DFT results

## BiInS [C2/m, no. 12], two-dimensional structure, 2-layer
r2SCAN+D3(BJ) results
valence band maximum below the vacuum level: 4.88 eV

## GaLa2Ni2 [C2/c, no. 15]
HSE06 hybrid DFT results
calculated bandgap: 0.00 eV

## Cu4MoNi3 [Pmm2, no. 25]
PET-OMat-S (machine-learned potential) results
bulk modulus K: 173 GPa

## Pd5Se4 [P2_1/c, no. 14]
r2SCAN meta-GGA results
DOS near EF (about ±0.4 eV): 0.435 states/eV per atom

## Co7Ti6(10-11) slab [R-3m, no. 166], 8.1 Å thick film
MEAM (force field) results
surface energy σ: 2.74 J m⁻²

## CaCu3PdZn2 [Fmm2]
r2SCAN meta-GGA results
ΔEf: -0.26 eV/atom

## PtRh(110) slab [I4_1/amd, no. 141], 9.5 Å thick film
r2SCAN meta-GGA results
work function: 4.99 eV

## CN4NbTi4 [I4/mmm, no. 139], neutral titanium antisite on the niobium site (Ti_Nb), supercell size: 50 atoms
r2SCAN meta-GGA results
mean outward NN displacement Δr around the defect: -0.032 angstrom
largest displacement magnitude among host-lattice atoms: 0.032 angstrom